[PBEsol] Ba2Ge2AsP3 [C2] (remark: doubtful: the gap is so narrow that the bands may be inverted): m_h* (harmonic average over directions) = 0.306 m_0